Calculated properties

Calculations on TiO2 in #137 (at 6 GPa) with r2SCAN (remark: doubtful) yield an enthalpy referenced to the fluorite-type polymorph of -141.5 meV atom⁻¹.